We ran r²SCAN on FeNiP (P4/nmm) and found that its formation energy is -0.41 eV/atom.